| compound | symmetry | theory | N(E) within ~0.2 eV of EF [states/eV per atom] | average band velocity magnitude at EF [10⁵ m/s] | arithmetic mean of the Voigt and Reuss shear moduli [GPa] | VRH Young's modulus [GPa] | single-crystal elastic constant C11 [GPa] | single-crystal elastic constant C12 [GPa] |
|---|---|---|---|---|---|---|---|---|
| Au₂RhTa | No. 123 | DFT-PBEsol | 1.169 | 2.628 | 53.00 | 147.7 | 318.4 | 159.4 |